[r²SCAN+rVV10] tetragonal K2MgSnTe4 (space group I-42m, tetragonal): hole effective mass in the ab plane = 0.59 m0, c-axis hole effective mass = 1.3 m0
[r²SCAN+U] tetragonal Fe(SeO4)Cl (space group P4/nmm, tetragonal): hole effective mass in the ab plane = 3.4 m0, c-axis hole effective mass = 4.5 m0
[r²SCAN] Cs4B9S9 (space group P-1): m_h* at 6° from [101] = 4.8 m0, hole mass 7° off the (010) normal = 28 m0
[r²SCAN] NaBC (space group P-6m2): hole effective mass in the ab plane = 0.29 m0, c-axis hole effective mass = 0.96 m0
[r²SCAN] monoclinic CsLiBeH4 (space group P2_1/m, monoclinic): m_h* (∥ b) = 0.73 m0, hole effective mass along a = 4.2 m0
[r²SCAN] monoclinic KHo(CO3)2 (space group C2/c, monoclinic): m_h* at 12° from [101] = 2.1 m0, m_h* (∥ b) = 2.7 m0, m*_h (∥ [10−1]) = 14 m0
[r²SCAN] tetragonal Na5YMo4O16 (space group I4_1/a, tetragonal): hole effective mass in the ab plane = 12 m0, c-axis hole effective mass = 13 m0
[r²SCAN+rVV10] trigonal SrMg2Sb2 (space group P-3m1, trigonal): hole effective mass in the ab plane = 0.51 m0, c-axis hole effective mass = 0.46 m0